Formula; Space group; Case; Theory; Remark; Result
tetragonal Co2PtPdSi2; P4mm; Fe_Co, 25% Fe; r²SCAN; -; "electronic density of states near the Fermi level (within about 0.4 eV) 0.471 states/eV per atom; spin polarization ratio near the Fermi energy -55.39 %; net magnetic moment of the simulation cell (spin only) 4.131 μ_B; maximum site-projected spin moment 2.696 μ_B"
MgTiFe4; F-43m; -; r²SCAN+rVV10; doubtful; "electronic density of states near the Fermi level (within about 0.4 eV) 0.793 states/eV per atom; spin polarization ratio near the Fermi energy -48.30 %; maximum site-projected spin moment 2.521 μ_B"
monoclinic Pd5Cu7; C2/m; -; r²SCAN; -; electronic density of states near the Fermi level (within about 0.4 eV) 0.448 states/eV per atom
trigonal Ni9AgAu2C3; P-3m1; -; r²SCAN; -; "electronic density of states near the Fermi level (within about 0.4 eV) 0.810 states/eV per atom; spin polarization ratio near the Fermi energy -14.26 %; maximum site-projected spin moment 0.296 μ_B"
2H-silver; -; Pb_Ag, 1 in 36; HSEsol; -; electronic density of states near the Fermi level (within about 0.4 eV) 0.222 states/eV per atom
orthorhombic Sr8ZnAg; Cmmm; -; r²SCAN; -; "electronic density of states near the Fermi level (within about 0.4 eV) 1.049 states/eV per atom; Voigt–Reuss–Hill shear modulus 9.63 GPa; aggregate Young's modulus Y (VRH) 24.08 GPa; ΔH_mix relative to Sr4Zn (I4/mmm) and Sr4Ag (I4/mmm) 5.349 meV/atom; Poisson's ratio from the Hill-averaged bulk and shear moduli 0.250; longitudinal wave velocity of the polycrystalline aggregate 2.985 km/s"
tetragonal Ni8In2Bi; P4/mmm; -; r²SCAN; -; electronic density of states near the Fermi level (within about 0.4 eV) 0.906 states/eV per atom
hexagonal Mg3PtPd2Zn3; P-62m; Sn_Zn, 1 in 9; r²SCAN+SOC; -; electronic density of states near the Fermi level (within about 0.4 eV) 0.334 states/eV per atom
AuCu2Mg; F222; -; r²SCAN; -; "electronic density of states near the Fermi level (within about 0.4 eV) 0.286 states/eV per atom; Voigt–Reuss–Hill shear modulus 36.95 GPa; aggregate Young's modulus Y (VRH) 100.5 GPa; Poisson's ratio from the Hill-averaged bulk and shear moduli 0.360; longitudinal wave velocity of the polycrystalline aggregate 4.095 km/s; polycrystalline shear wave velocity 1.917 km/s"
hexagonal LaZnSi; P63/mmc; Li_Zn, 1 in 12; HSE; -; electronic density of states near the Fermi level (within about 0.4 eV) 0.441 states/eV per atom
tetragonal MgLu2Ge2; P4/mbm; Ga_Ge, 1 in 12; r²SCAN+SOC; -; electronic density of states near the Fermi level (within about 0.4 eV) 0.292 states/eV per atom
monoclinic Ti2TaSiGe5; C2; -; r²SCAN; -; "electronic density of states near the Fermi level (within about 0.4 eV) 0.318 states/eV per atom; Voigt–Reuss–Hill shear modulus 116.0 GPa; aggregate Young's modulus Y (VRH) 274.0 GPa; ΔH_mix relative to Ti2TaGe6 (C222) and Ti2TaSi6 (C222) 8.293 meV/atom; Poisson's ratio from the Hill-averaged bulk and shear moduli 0.181; longitudinal wave velocity of the polycrystalline aggregate 6.126 km/s"
HfZr7N8; P-6m2; -; HISS; -; electronic density of states near the Fermi level (within about 0.4 eV) 0.193 states/eV per atom
L10 VRh; -; Hf_V, 1 in 16; MVS; -; electronic density of states near the Fermi level (within about 0.4 eV) 1.014 states/eV per atom
tetragonal RhCu2Al3; P4/mmm; Si_Al (next to 6 Al, 4 Cu and 4 Rh), 1 in 12; HSE; -; electronic density of states near the Fermi level (within about 0.4 eV) 0.277 states/eV per atom
tetragonal Ta2W2Ir; I4/mmm; -; HSEsol+SOC; -; electronic density of states near the Fermi level (within about 0.4 eV) 0.554 states/eV per atom
trigonal B3N2As; P3m1; -; r²SCAN+SOC; -; electronic density of states near the Fermi level (within about 0.4 eV) 0.075 states/eV per atom
monoclinic TaNb4Si3; C2/c; neutral Ta_Nb, 32-atom cell; r²SCAN; -; electronic density of states near the Fermi level (within about 0.4 eV) 0.511 states/eV per atom
Ti3VN4; Cmmm; -; HISS; -; electronic density of states near the Fermi level (within about 0.4 eV) 0.288 states/eV per atom
VSi2; I4/mmm; -; optB88-vdW; -; electronic density of states near the Fermi level (within about 0.4 eV) 0.440 states/eV per atom
CuWO4; P21/c; Nb substituting for W, 1 in 4; GGA-PBEsol; "not the ground state; doubtful: the moment doesn't fit the electron count, so bands are partly filled on this k-mesh"; "electronic density of states near the Fermi level (within about 0.4 eV) 0.345 states/eV per atom; spin polarization ratio near the Fermi energy 2.22 %; net magnetic moment of the simulation cell (spin only) 2.657 μ_B; maximum site-projected spin moment 0.495 μ_B"
trigonal CoSi4; P3121; -; optPBE-vdW; doubtful: the average over energy may be far from the value at the Fermi level itself, and can even change the other way; electronic density of states near the Fermi level (within about 0.4 eV) 0.234 states/eV per atom
monoclinic Hf6Ta4AlGaC4; Cm; -; GGA-PBEsol; -; "electronic density of states near the Fermi level (within about 0.4 eV) 0.568 states/eV per atom; ΔH_mix relative to Hf3Ta2AlC2 (P3m1) and Hf3Ta2GaC2 (P3m1) 2.332 meV/atom"
tetragonal Hf2RuSi2; P4/mbm; -; r²SCAN; -; electronic density of states near the Fermi level (within about 0.4 eV) 0.372 states/eV per atom
CaF2-type platinum dialuminide; -; Cd_Al, 1 in 16; BEEF-vdW; -; electronic density of states near the Fermi level (within about 0.4 eV) 0.394 states/eV per atom
TiSnS4; C2/m; -; BEEF-vdW; -; electronic density of states near the Fermi level (within about 0.4 eV) 0.194 states/eV per atom
tetragonal MnFeRh4Al2; P4/mmm; -; r²SCAN; -; "electronic density of states near the Fermi level (within about 0.4 eV) 0.186 states/eV per atom; spin polarization ratio near the Fermi energy 50.79 %; maximum site-projected spin moment 3.925 μ_B"
hexagonal IrAl3; P63/mmc; -; r²SCAN; -; electronic density of states near the Fermi level (within about 0.4 eV) 0.192 states/eV per atom
orthorhombic La2Ir4Sn3Sb; C222; -; r²SCAN; -; electronic density of states near the Fermi level (within about 0.4 eV) 0.455 states/eV per atom
rhombohedral Y3Zr3TaN8; R-3m; neutral Y_i, 60-atom cell; GGA-PBEsol; doubtful; electronic density of states near the Fermi level (within about 0.4 eV) 0.154 states/eV per atom
triclinic Ti4Ta3NbC8; P-1; neutral V_Ti (site 2 of 2), 32-atom cell; GGA-PBEsol; -; electronic density of states near the Fermi level (within about 0.4 eV) 0.258 states/eV per atom
V3Cr2; I4/mmm; Fe substituting for Cr, 1 in 10; HSE12; -; electronic density of states near the Fermi level (within about 0.4 eV) 0.759 states/eV per atom